{"formula": "rhombohedral Al₄Zr₂C₅ (aluminum zirconium carbide)", "sg": "R3̄m", "case": "lead substitutional on zirconium, 1 in 6", "xc": "r²SCAN", "substitution energy [eV]": 7.24}